Simulation summary

H at an interstitial site in a-Ga$_2$O$_3$, 180-atom sample no. 6 by r²SCAN (remark: a learned potential made the glass; not checked against measurements) -> mean O-site energy relative to the most stable form identified, over all O sites, +1 charge state 1.24 eV, SD of the energy over all O sites, q = +1 0.43 eV
zinc-blende GaSb, hydrogen incorporated on the antimony sublattice, with the pure elements as reservoirs by rev-vdW-DF2 with HSE06 band edges (remark: an unsure finite-size correction; not checked against measurements) -> defect formation energy E^f for a mid-gap Fermi level 2.02 eV, stable charge state q at midgap E$_F$ -2 e
amorphous Si$_3$N$_4$ film surface with NH$_2$ and NH site densities of 4.3 and 4.3 nm⁻², respectively, Si2H6 adsorbed, 1.16 nm² cell by r2SCAN+rVV10 (remark: one patch of a glass that a learned potential made; the slab has a lower form) -> nearest-neighbour distance from the molecule's Si to surface N 3.07 Å
AlSc in Pm-3m, cubic, chlorine interstitial, most stable site, Cl next to 2 Al and 4 Sc, Cl taken from HCl with release of H2 by r²SCAN (remark: not checked against measurements) -> dissolution energy neglecting zero-point vibrations 1.82 eV, dissolution energy including zero-point vibrational energy 1.83 eV